{"compound": "CsNiP3O9", "space_group": "R3", "method": "hybrid DFT (HSE06)", "calculated band gap [eV]": 6.23}
{"compound": "CuAuGa₂S₄ (copper gold gallium sulfide)", "space_group": "I4̄", "method": "DFT (r2SCAN)", "nearest neighbours (Ga–S) [Å]": 2.29, "nearest neighbours (Cu–S) [Å]": 2.31, "nearest neighbours (Au–S) [Å]": 2.49}
{"compound": "Mg₆Cu₁₆Si₇ (magnesium copper silicide)", "space_group": "Fm3̄m", "method": "DFT (r2SCAN)", "interband ε2 (0.5 eV)": 85, "interband ε2 (0.75 eV)": 44, "interband ε2 (1 eV)": 43, "interband ε2 (1.25 eV)": 25, "interband ε2 (1.5 eV)": 20, "interband ε2 (2 eV)": 30}
{"compound": "Cs₂PtTeSe", "space_group": "Imm2", "method": "r²SCAN+rVV10", "formation energy [eV/atom]": -1.02}
{"compound": "Mn₂InC (manganese indium carbide)", "space_group": "P6₃/mmc", "method": "DFT (r2SCAN)", "interband ε2 (0.5 eV)": 35, "interband ε2 (0.75 eV)": 26, "interband ε2 (1 eV)": 30, "interband ε2 (1.25 eV)": 32, "interband ε2 (1.5 eV)": 32, "interband ε2 (2 eV)": 23}
{"compound": "UO2Cl2", "space_group": "Pnma", "method": "hybrid DFT (HSE06)", "calculated least direct gap [eV]": 3.43, "calculated band gap with spin-orbit coupling [eV]": 3.10, "calculated least direct gap with spin-orbit coupling [eV]": 3.10}
{"compound": "Pt₃Cu₂Zn₄ intermetallic", "space_group": "C2/m", "method": "DFT (r2SCAN)", "interband ε2 (0.5 eV)": 67, "interband ε2 (0.75 eV)": 41, "interband ε2 (1 eV)": 29, "interband ε2 (1.25 eV)": 28, "interband ε2 (1.5 eV)": 20, "interband ε2 (2 eV)": 13}
{"compound": "EuGa₂Al₂ intermetallic", "space_group": "I4/mmm", "method": "DFT (r2SCAN)", "site moments (Eu) [μB]": 6.84}
{"compound": "YCo4B", "space_group": "P6/mmm", "method": "DFT (r2SCAN)", "interband ε2 (3 eV)": 14, "interband ε2 (5 eV)": 6.9}
{"compound": "Ba₂La₄Sb₃N₂", "space_group": "I4/mmm", "method": "r²SCAN+rVV10", "volume [Å³/atom]": 31.0}
{"compound": "LiPbRhF₆ (lithium lead rhodium fluoride)", "space_group": "P3̄1c", "method": "DFT (r2SCAN)", "field gradient Vzz (Rh) [×10²¹ V/m²]": -0.61, "field gradient's asymmetry (Rh)": 0.00, "field gradient Vzz (F) [×10²¹ V/m²]": 13.8, "field gradient's asymmetry (F)": 0.31}
{"compound": "GdNiP (gadolinium nickel phosphide)", "space_group": "P6₃/mmc", "method": "DFT (r2SCAN)", "shear modulus [GPa]": 65.3, "Young's modulus [GPa]": 167, "Poisson ratio": 0.28, "density [g/cm³]": 7.92, "hydrostatic bulk modulus [GPa]": 125, "universal anisotropy index": 0.14}
{"compound": "CuZn₂IrO₆ (copper zinc iridium oxide)", "space_group": "P2₁/c", "method": "DFT (r2SCAN)", "mean electron effective mass [m_e]": 3.80}
{"compound": "CsRbPtF₆ (cesium rubidium platinum fluoride)", "space_group": "P3̄1c", "method": "DFT (r2SCAN)", "nearest neighbours (Pt–F) [Å]": 1.95, "nearest neighbours (Rb–F) [Å]": 2.84, "nearest neighbours (Cs–F) [Å]": 2.96}
{"compound": "K₂(SH)I", "space_group": "P2₁/m", "method": "r²SCAN+rVV10", "field gradient Vzz (H) [×10²¹ V/m²]": 2.25, "field gradient's asymmetry (H)": 0.00, "quadrupole coupling size (H) [MHz]": 0.155, "highest NQR line (H) [MHz]": 0.117, "field gradient Vzz (S) [×10²¹ V/m²]": 19.4, "field gradient's asymmetry (S)": 0.04}
{"compound": "Ca₂Rh₃Cu intermetallic", "space_group": "R3̄m", "method": "DFT (r2SCAN)", "field gradient Vzz (Cu) [×10²¹ V/m²]": -4.62, "field gradient's asymmetry (Cu)": 0.00, "quadrupole coupling size (Cu) [MHz]": 24.6, "highest NQR line (Cu) [MHz]": 12.3}